Within PBEsol, Tl2ScAlF8 in I4/mmm (remark: doubtful: the cell and its end members may not have kept one structure) is found to have an energy of mixing from TlAlF4 and TlScF4 in the P4/mmm structure of -8.323 meV/atom.